DFT results

r2SCAN+rVV10 gives monoclinic ordered Rb₁.₅K₀.₅UTe₃ [C2/m] an EFG tensor eigenvalue V_zz for K of 1.29 ×10²¹ V/m², an asymmetry parameter η of the K EFG tensor of 0.69, a magnitude of the K quadrupole coupling constant of 1.89 MHz and a highest K NQR frequency of 1.02 MHz.

r2SCAN+rVV10 predicts that Ca2Rh [I4/mmm] has a position of the reflectivity dip of 520 nm and a dip reflectivity R_dip of 51 %.

r2SCAN predicts that monoclinic palladium tin arsenide (PdSnAs₂) [C2/m] has an electronic density of states N(E_F) with SO coupling of 0.29 per eV per atom.

r2SCAN+rVV10 gives monoclinic platinum vanadium telluride (PtV₂Te₆) [C2/m] a ρλ along the worst axis of 241 ×10⁻¹⁶ Ω m².